When ZnBe3Se4 (zinc beryllium selenide) in P63mc is calculated with r2SCAN+rVV10, the atomic volume is 18 A^3/atom.
When AlWO4 in Cmmm is calculated with r2SCAN+U, the formation energy per atom is -2.7 eV/atom.
We ran Boltzmann equation in PET-MAD, on a structure that the potential relaxed and DFT didn't on PbGa2O4 in Ama2 (temperature: 300) and found that its relative coherence contribution to the lattice thermal conductivity at 300 K (BTE, machine-learned potential) is 15.99 %, its four-phonon scattering fraction for heat-carrying phonons at 300 K (BTE, MLIP) is 17.8 %, its cutoff MFP giving half of the total lattice thermal conductivity at 300 K by the BTE with a machine-learned force field is 7.7 nm, its BTE-calculated a-axis lattice thermal conductivity κ_L at T = 300 K using a machine learning potential (MLP) is 2.22 W/(m K), its b-axis lattice thermal conductivity at 300 K (machine-learned interatomic potential, phonon BTE) is 1.46 W/(m K) and its κ_L along c at 300 K (MLIP-BTE) is 1.85 W/(m K).
We ran r2SCAN on TaIr2B2 (tantalum iridium boride) in Cc and found that its G is 116 GPa and its Young's modulus E is 311 GPa.
We ran HSE06 on Li2Zn4O5 (lithium zinc oxide) in Pnnm and found that its computed electronic band gap is 2.9 eV.
We ran perturbation theory (r2SCAN) on Cu4TiTeSe3 in R3m (temperature: 300, bands: hse06, carriers: electrons, doping: 19) and found that its ion-clamped dielectric constant passed to AMSET is 10.1.
When Mg2ZnS3 (magnesium zinc sulfide) in I-4m2 (temperature: 300, grain: 20) is calculated with r2SCAN, the largest eigenvalue of κ_lat (r2SCAN, phonon BTE, T = 300 K) is 18.84 W/(m K), the r2SCAN-BTE orientationally averaged lattice thermal conductivity at 300 K in the isotopically pure limit is 16.98 W/(m K), the fractional four-phonon contribution to the inverse lifetime of heat-carrying phonons at 300 K from Boltzmann transport theory at the r2SCAN level is 9.1 %, the mean free path above which phonons carry half of the heat at 300 K (Boltzmann transport, r²SCAN) is 81.3 nm, the lattice thermal conductivity along the a axis at 300 K from the Boltzmann transport equation with r2SCAN is 18.84 W/(m K) and the lattice thermal conductivity along the b axis at 300 K (BTE, r2SCAN) is 18.84 W/(m K).
When AcScO3 in R-3c is calculated with r2SCANh (remark: without LO-TO splitting), the highest phonon wavenumber at q = 0 (without LO–TO splitting) is 709 cm^-1.
We ran r2SCAN on the (111) surface of OsSi2S2 in P21/c and found that its surface energy per unit area is 1.2 J m⁻².
We ran r2SCAN on intermetallic ZrZn2 in P63/mmc and found that its computed electronic band gap is 0.0 eV. As measured, ZrZn2 (cubic Laves, MgCu2 type, Fd-3m) has a band gap of 0 eV (a metal, no gap).
When CsTi2SbO6 in R3 (gap: HSE06) is calculated with r2SCAN with the gap of HSE06, with independent particles, the thickness giving an optical density (OD) of 3 at a wavelength of 193 nm is 87 nm, the refractive index n of the film at 193 nm is 2.31 and the imaginary refractive index k of the film at 193 nm is 1.19.
When PbSiF6 in P42/mcm is calculated with the Bethe-Salpeter equation (on r2SCAN's bands), the lowest singlet exciton binding energy from the Bethe–Salpeter equation is 1.131 eV, the E(S_1) − E(T_1) is 966.5 meV, the oscillator strength of the first bright exciton along its strongest polarization direction is 17.4 per nm³, the total oscillator strength f_tot of the first bright exciton is 5.79 per nm³, the E(first non-dark singlet) − E(S_1) is 0.000 meV and the energy offset ΔE of the lowest optically bright exciton from the lowest singlet state is 0.000 meV.
We ran r2SCAN+rVV10 on AuSbTe in C2/c (temperature: 300) and found that its largest eigenvalue of κ_lat (r2SCAN, phonon BTE, T = 300 K) is 3.28 W/(m K), its r2SCAN-BTE orientationally averaged lattice thermal conductivity at 300 K in the isotopically pure limit is 2.33 W/(m K), its fractional four-phonon contribution to the inverse lifetime of heat-carrying phonons at 300 K from Boltzmann transport theory at the r2SCAN level is 12.5 %, its mean free path above which phonons carry half of the heat at 300 K (Boltzmann transport, r²SCAN) is 37.1 nm, its lattice thermal conductivity along the a axis at 300 K from the Boltzmann transport equation with r2SCAN is 2.64 W/(m K) and its lattice thermal conductivity along the b axis at 300 K (BTE, r2SCAN) is 1.25 W/(m K).
When the (0001) face of Pb2Bi2SnTe2Se2S2 in R-3m is calculated with r2SCAN+rVV10, the E_vac − E_VBM is 5.2 eV.
We ran vdW-DF-cx on Mg8GeSb in Pmmm and found that its mass density is 2.70 g cm⁻³, its energy relative to competing phases is 88 meV per atom and its Fermi-level density of states is 0.33 per eV per atom.
When Ca5BiO5 (calcium bismuth oxide) in P4/mmm is calculated with rev-vdW-DF2, the atomic volume is 16 A^3/atom.